Simulation summary

At the GFN1-xTB (tight binding) level, AuNb8 (I4/mmm, tetragonal) (under biaxial strain of +1% in the (001) plane) shows a mean atomic volume of 18.2 Å^3/atom.

At the DFT (PBEsol) level, AgIr3V2 (P4/mmm, tetragonal) shows a density of states N(E) averaged over approximately EF ± 0.2 eV of 1.071 states/eV per atom.

According to DFT (PBEsol), NbPdNO (P4/nmm) has a ΔHf of -0.49 eV atom⁻¹.

At the DFT (PBEsol) level, AgPd4Ca2Sb3 (P-4m2, tetragonal) (remark: doubtful) shows a density of states N(E) averaged over approximately EF ± 0.2 eV of 0.424 states/eV per atom.

At the WC level, A15 InNb3 (uniaxial strain ε = +1.5% along [110]) shows a density of states N(E) averaged over approximately EF ± 0.2 eV of 1.499 states/eV per atom.

According to DFT (PBEsol), Al7N5As2 (R3m) has a ΔHf of -0.95 eV atom⁻¹.

At the r2SCAN meta-GGA level, Sn3Cd3Se5Te (C2/m, monoclinic) shows a mean atomic volume of 25.9 Å^3/atom.

According to r2SCAN meta-GGA, Ru3Ir2Ni2 (R-3m) (+1% biaxial strain in the (10-10) plane) has a mean atomic volume of 13.2 Å^3/atom.